{"formula": "TaMn2B4", "sg": "Immm", "case": "(010) surface, 6.2 Å film", "xc": "PBEsol", "density of electronic states g(E) within roughly 0.2 eV on either side of the Fermi level [states/eV per atom]": 0.496, "spin polarisation of the electronic states near the Fermi level [%]": -0.87, "largest on-site spin moment [Bohr magnetons]": 2.428}
{"formula": "SrInN", "case": "(100) film, about 10 Å thick (on the ordered crystal's own axes), with Tl for the outermost In", "xc": "PBEsol", "density of electronic states g(E) within roughly 0.2 eV on either side of the Fermi level [states/eV per atom]": 0.313}
{"formula": "monoclinic Zn₂Ni₄Y₂La(010) surface", "sg": "C2/m, no. 12", "case": "4.1 Å thick", "xc": "PBEsol", "remark": "doubtful", "density of electronic states g(E) within roughly 0.2 eV on either side of the Fermi level [states/eV per atom]": 0.688}
{"formula": "AlIr₄", "case": "(100) surface slab, around 9 Å thick, {310} surface in the parent cubic setting", "xc": "HSE12s", "density of electronic states g(E) within roughly 0.2 eV on either side of the Fermi level [states/eV per atom]": 0.528}
{"formula": "orthorhombic InLa₂(010) surface", "sg": "Pnma, no. 62", "case": "8.3 Å thick", "xc": "HSE06", "density of electronic states g(E) within roughly 0.2 eV on either side of the Fermi level [states/eV per atom]": 1.126}
{"formula": "trigonal Nb₂HfC₃", "sg": "P-3m1, no. 164", "xc": "HSE06", "density of electronic states g(E) within roughly 0.2 eV on either side of the Fermi level [states/eV per atom]": 0.221}
{"formula": "monoclinic RuTi₃Zr₂N₆(010) surface", "sg": "C2/m, no. 12", "case": "13.8 Å thick", "xc": "r2SCAN", "density of electronic states g(E) within roughly 0.2 eV on either side of the Fermi level [states/eV per atom]": 0.605}
{"formula": "tetragonal ZnCuTi₄(110) surface", "sg": "P4/mmm, no. 123", "case": "8.2 Å thick", "xc": "PBEsol", "density of electronic states g(E) within roughly 0.2 eV on either side of the Fermi level [states/eV per atom]": 1.546}
{"formula": "Hf2TaS5Te", "sg": "Cm", "case": "sheet, 1 layer", "xc": "HSEsol", "density of electronic states g(E) within roughly 0.2 eV on either side of the Fermi level [states/eV per atom]": 0.279}
{"formula": "tetragonal GaZnAg", "sg": "I4mm, no. 107", "xc": "optB86b-vdW", "density of electronic states g(E) within roughly 0.2 eV on either side of the Fermi level [states/eV per atom]": 0.220, "average band velocity magnitude at E_F [10⁵ m/s]": 12.60}
{"formula": "AuCaAs", "case": "(11-20) surface slab, approximately 11 Å thick, indexed in the unit cell of the ordered structure", "xc": "PBEsol", "density of electronic states g(E) within roughly 0.2 eV on either side of the Fermi level [states/eV per atom]": 0.317}
{"formula": "tetragonal Ir₂WTi₃", "sg": "P4/mmm, no. 123", "xc": "rev-vdW-DF2", "density of electronic states g(E) within roughly 0.2 eV on either side of the Fermi level [states/eV per atom]": 0.660}
{"formula": "monoclinic SnTaSe₄", "sg": "C2/m, no. 12", "case": "ultrathin sheet, N = 3 layers", "xc": "rVV10", "density of electronic states g(E) within roughly 0.2 eV on either side of the Fermi level [states/eV per atom]": 0.421}
{"formula": "monoclinic Nb₂Ta₉(100) surface", "sg": "C2/m, no. 12", "case": "7.7 Å thick", "xc": "v2-sregTM", "density of electronic states g(E) within roughly 0.2 eV on either side of the Fermi level [states/eV per atom]": 1.214}
{"formula": "hexagonal Al₆MnSi₂", "sg": "P-62m, no. 189", "xc": "LDA", "density of electronic states g(E) within roughly 0.2 eV on either side of the Fermi level [states/eV per atom]": 0.337}
{"formula": "ZrCuSn", "sg": "Pnma", "case": "(010) surface, 8.6 Å film", "xc": "PBEsol", "density of electronic states g(E) within roughly 0.2 eV on either side of the Fermi level [states/eV per atom]": 0.669}
{"formula": "SrMgAu2Ga2", "sg": "P-3m1", "case": "(10-10) surface, 15.4 Å film", "xc": "LDA", "density of electronic states g(E) within roughly 0.2 eV on either side of the Fermi level [states/eV per atom]": 0.478}
{"formula": "Rh₂Cr₂C", "case": "(10-11) surface slab, around 9 Å in thickness, indices relative to the ordered structure's axes, outermost Cr exchanged for Mo", "xc": "OFR2", "density of electronic states g(E) within roughly 0.2 eV on either side of the Fermi level [states/eV per atom]": 0.994}
{"formula": "tetragonal AgAu₂Mn(100) surface", "sg": "I-4m2, no. 119", "case": "8.0 Å thick", "xc": "PBEsol", "remark": "doubtful", "density of electronic states g(E) within roughly 0.2 eV on either side of the Fermi level [states/eV per atom]": 0.541, "spin polarisation of the electronic states near the Fermi level [%]": -27.09}
{"formula": "tetragonal Cu₃RuY₄", "sg": "P4/mmm, no. 123", "xc": "PBEsol", "density of electronic states g(E) within roughly 0.2 eV on either side of the Fermi level [states/eV per atom]": 0.654, "Voigt–Reuss–Hill shear modulus [GPa]": 39.40, "E_Hill [GPa]": 102.6, "elastic stiffness coefficient c11 [GPa]": 146.6, "elastic stiffness coefficient c12 [GPa]": 57.39, "elastic stiffness coefficient c13 [GPa]": 60.39}
{"formula": "Rh2ZnIn2", "sg": "P4/mbm", "case": "(100) surface, 9.8 Å film", "xc": "PBEsol", "density of electronic states g(E) within roughly 0.2 eV on either side of the Fermi level [states/eV per atom]": 0.573}
{"formula": "cubic IrVNbTi(110) surface", "sg": "F-43m, no. 216", "case": "10.9 Å thick", "xc": "LDA", "density of electronic states g(E) within roughly 0.2 eV on either side of the Fermi level [states/eV per atom]": 0.962}
{"formula": "tetragonal CuZrSi₂(100) surface", "sg": "P4/nmm, no. 129", "case": "7.4 Å thick", "xc": "PBEsol", "remark": "doubtful", "density of electronic states g(E) within roughly 0.2 eV on either side of the Fermi level [states/eV per atom]": 0.550}
{"formula": "CuPd₂Fe", "case": "(100) surface slab, ~8 Å slab cut parallel to {110} of the tetragonal parent structure, with Ag occupying the outermost Cu sites", "xc": "HISS", "remark": "doubtful: the cells may be in different spin or electronic states, so their differences needn't come from the stated change", "density of electronic states g(E) within roughly 0.2 eV on either side of the Fermi level [states/eV per atom]": 0.196, "spin polarisation of the electronic states near the Fermi level [%]": 2.27, "largest on-site spin moment [Bohr magnetons]": 3.670}
{"formula": "TaZrSi", "case": "(001) surface slab, around 7 Å in thickness, indices relative to the ordered structure's axes, outermost Zr exchanged for Nb", "xc": "HSE06", "density of electronic states g(E) within roughly 0.2 eV on either side of the Fermi level [states/eV per atom]": 0.298}
{"formula": "orthorhombic NiRuTi₂Ge₂(100) surface", "sg": "Pmn2₁, no. 31", "case": "3.8 Å thick", "xc": "HSE06", "density of electronic states g(E) within roughly 0.2 eV on either side of the Fermi level [states/eV per atom]": 0.416}
{"formula": "monoclinic Ga₂Ca₃Ge₄(010) surface", "sg": "C2/m, no. 12", "case": "8.2 Å thick", "xc": "LDA", "remark": "doubtful: the cells may differ in a second way, such as a distortion that only some of them made, so their differences needn't come from the stated change", "density of electronic states g(E) within roughly 0.2 eV on either side of the Fermi level [states/eV per atom]": 0.308}
{"formula": "tetragonal ZrPdSb₂(100) surface", "sg": "P4/nmm, no. 129", "case": "8.5 Å thick", "xc": "r2SCAN+SOC", "density of electronic states g(E) within roughly 0.2 eV on either side of the Fermi level [states/eV per atom]": 0.652}
{"formula": "HfAuN", "sg": "I4/mmm", "case": "(100) surface, 5.8 Å film", "xc": "PBEsol", "remark": "doubtful", "density of electronic states g(E) within roughly 0.2 eV on either side of the Fermi level [states/eV per atom]": 0.165}
{"formula": "tetragonal Zr₂Ge(100) surface", "sg": "I4/mmm, no. 139", "case": "7.8 Å thick", "xc": "optPBE-vdW", "density of electronic states g(E) within roughly 0.2 eV on either side of the Fermi level [states/eV per atom]": 1.229}
{"formula": "monoclinic AgW₆", "sg": "C2/m, no. 12", "xc": "r2SCAN", "density of electronic states g(E) within roughly 0.2 eV on either side of the Fermi level [states/eV per atom]": 0.489}
{"formula": "WSi₂C₃", "case": "(010) surface slab, around 14 Å in thickness, indices relative to the ordered structure's axes, outermost C exchanged for Sn", "xc": "vdW-DF3-opt1", "density of electronic states g(E) within roughly 0.2 eV on either side of the Fermi level [states/eV per atom]": 0.356}